Calculated properties

| formula | symmetry | system | theory | remark | result | experimental value |
|---|---|---|---|---|---|---|
| Ti7Ni6 | R-3m | - | DFT-PBEsol | - | DOS within ~0.4 eV of EF 1.206 states/eV per atom | - |
| Ni3PdPt4Ga4 | Cm | - | DFT-PBEsol | - | DOS within ~0.4 eV of EF 0.580 states/eV per atom | - |
| Os2BC3 | Fmm2 | - | HSE12s | - | DOS within ~0.4 eV of EF 0.302 states/eV per atom | - |
| MnFe8Pt3 | P2/m | - | OFR2 | not the ground state | DOS within ~0.4 eV of EF 0.967 states/eV per atom; spin polarization ratio near the Fermi energy -38.61 %; maximum local spin moment 3.166 μB | - |
| Ti8AgPdZn2 | I4/mmm | - | DFT-PBEsol | - | DOS within ~0.4 eV of EF 0.769 states/eV per atom | - |
| V2Pd | Cmmm | - | DFT (r2SCAN) | - | DOS within ~0.4 eV of EF 1.179 states/eV per atom; relative energy vs. Fmmm ordering 100.7 meV/atom | - |
| Ti6Co5Pd | Immm | - | DFT (r2SCAN) | - | DOS within ~0.4 eV of EF 0.805 states/eV per atom; spin polarization ratio near the Fermi energy 37.81 %; maximum local spin moment 1.499 μB | - |
| MgLaYAl | P4/nmm | - | hybrid DFT (HSE06) | - | DOS within ~0.4 eV of EF 0.586 states/eV per atom | - |
| Nb2WSi3C6 | P3m1 | - | hybrid DFT (HSE06) | - | DOS within ~0.4 eV of EF 0.203 states/eV per atom | - |
| TaNb2Ni2Al7 | Cm | biaxial ε∥ = -1%, (100) plane | optB88-vdW | - | DOS within ~0.4 eV of EF 0.597 states/eV per atom | - |
| SmAuGe | Cmc21 | - | DFT (r2SCAN) | - | DOS within ~0.4 eV of EF 1.012 states/eV per atom; maximum local spin moment 5.240 μB | - |
| MnFeCo20Pt2 | Amm2 | - | DFT-PBEsol | doubtful: the cells may be in different spin or electronic states, so their differences needn't come from the stated change | DOS within ~0.4 eV of EF 1.155 states/eV per atom; spin polarization ratio near the Fermi energy -30.41 %; maximum local spin moment 2.377 μB | - |
| MnFe2PtNi2 | P4mm | biaxial ε∥ = -1%, (001) plane | DFT (r2SCAN) | doubtful | DOS within ~0.4 eV of EF 0.586 states/eV per atom; maximum local spin moment 3.683 μB | - |
| Cu2TlAlSe4 | Aem2 | - | DFT-PBEsol | - | DOS within ~0.4 eV of EF 0.181 states/eV per atom; relative energy vs. I-42m ordering 27.41 meV/atom | - |
| MnCo2Sn | I4/mmm | - | DFT-PBEsol | not the ground state | DOS within ~0.4 eV of EF 0.792 states/eV per atom; maximum local spin moment 3.225 μB; MAE per atom (> 0 for easy axis) 0.102 meV/atom; magnetocrystalline anisotropy energy density (positive for an easy axis) 1.276 MJ/m³; orbital contribution to the magnetic moment of the most magnetic element 0.028 μB | MnCo2Sn (L2_1, Fm-3m): ordered moment 4 μB (for Mn) |
| Co2Cu3NiAl6 | Pm | +3% uniaxial strain along [001] | DFT (r2SCAN) | - | DOS within ~0.4 eV of EF 0.358 states/eV per atom; strain energy 7.405 meV/atom; tension-positive uniaxial stress 6.700 GPa | - |